Calculations on substitutional Se on the P site in a sheet of AlLiP2S6 (substitution level 1/8) with MS0 (remark: doubtful) yield an ionization potential of 5.8 eV.
Calculations on a neutral S vacancy (next to 4 Pb and 2 Sn) in Sn2CdPb3S6 [P-1] (pure-element reservoirs, 36-atom supercell) with HSE (remark: doubtful: it includes the strain energy of another functional's geometry) yield a formation energy of 1.8 eV.
Calculations on NbZrTe4 [C2/m] with HSEsol yield a computed band gap of 0.0 eV.
Calculations on K2SnSeTe [P21/m] with GGA-PBEsol yield a computed widest gap near the Fermi level of 0.832 eV and a computed gap between filled and empty levels of 0.832 eV.
Calculations on a (110) surface slab of CdSiSb2 (~9 Å thick, indexed on the ordered crystal's axes, outermost Sb replaced by Bi) with HISS yield an ionization potential of 4.9 eV.
With r²SCAN, we obtain for a neutral Ca vacancy in BaCaMgAu2 [I-4m2] (25-atom cell) a mean outward shift of the defect site's first shell of neighbours of -0.123 Å and a largest shift of a host atom of 0.331 Å.
Calculations on the (101) surface of FePt2 [I4/mmm] (13.2 Å film) with HSE yield a work function of 4.7 eV.
Calculations on ordered Mg0.5Zn0.5Te0.75Se0.25 [Pm] with GGA-PBEsol yield a hole mass (harmonic mean over directions) of 0.371 m_e and an energy of mixing from MgZnTe2 and MgZnSe2 in the Pm structure of 6.038 meV/atom.
With rVV10, we obtain for Ta4SbS7 [C2/m] (near configuration) a density of states within about 0.4 eV of the Fermi level of 0.574 states/eV per atom and an interaction energy of the pair (negative for attraction) of -0.258 eV.
With AM05, we obtain for Cd substituting for Ni in Ni3Si [Pm-3m] (1 in 24) a density of states within about 0.4 eV of the Fermi level of 0.491 states/eV per atom.
Calculations on substitutional Pb on the Ga site in GaAuZr [Pnma] (substitution level 1/8) with r²SCAN yield a substitution energy of 1.6 eV.
With HSE, we obtain for a neutral Al vacancy (site 2 of 3) in ordered Sc0.5Al0.5N [P4mm] (pure-element reservoirs, 48-atom supercell) (remark: doubtful: it includes the strain energy of another functional's geometry) a formation energy of 9.0 eV.